DFT results

## cubic AlNi₂Zr (Fm3̄m), single-crystalline, (111) top surface, in-plane current with I ⟂ [101̄], specularity parameter p = 0 at all surfaces
RPBE + a Boltzmann size-effect model results
remark: not checked against measurements; its bulk resistivity comes from a calculation that missed its lab check; the lattice has imaginary phonons at 295 K in one or more functionals
thin-film resistivity at 295 K and 5 nm thickness: 73.0 micro-ohm cm
thin-film resistivity at 295 K and 10 nm thickness: 65.6 micro-ohm cm
thin-film resistivity at 295 K and 20 nm thickness: 62.3 micro-ohm cm